Within a mean-field microkinetic model on RPBE//rev-vdW-DF2 (worse than guessing on published processes), thermal ALD of W on W(110) from WH2Cp2, then chd (doses: 10 Pa for 2 s then 100 Pa for 10 s, with 5 s purges, chd: 1,3-cyclohexadiene) (remark: this model missed its lab check; the precursor already loosens a ligand as it lands; the model has no sink for the precursor's carbon, so any that stays limits growth; no growth of W, with solid C favoured; that may be false, as this functional puts deposition too far uphill) is found to have a net number of W atoms deposited per unit area per cycle at 200 °C of 0.00 atoms/nm², a net number of W atoms deposited per unit area per cycle at 300 °C of 0.00 atoms/nm² and a net number of W atoms deposited per unit area per cycle at 400 °C of 0.00 atoms/nm².